Calculated properties

crystal	symmetry	theory	remark	result
double perovskite strontium copper tellurate	-	GGA-PBE	-	crystallographic density D<sub>x</sub> 5.87 g/cm^3; energy above the convex hull of competing phases 36 meV per atom; cohesive energy 4.55 eV/atom
Sm<sub>2</sub>CuFeO<sub>6</sub>	P2<sub>1</sub>/c, monoclinic	HSE	4f moments left out	maximum local magnetic moment 3.88 Bohr magnetons; volume magnetization μ<sub>0M</sub> 0.31 T